With HSE06-D3(BJ)//r²SCAN+rVV10, we obtain for the etch step (*O)3Si(OH) + HF(g) + HF(g) → (*O)2SiF(OH) + *OH + HF(g) (HF breaking the Si-O back bond, with a second HF as the proton's relay) on α-quartz SiO2(10-10) with a vicinal silanol density of 7.6 nm⁻² (1.31 nm² supercell) (remark: r2SCAN+rVV10 missed its lab check on barriers) an activation barrier (from the adsorbed state) of 2.00 eV, a transition-state energy (relative to the separated reactants) of 0.89 eV and a reverse barrier (from an intermediate) of 0.37 eV.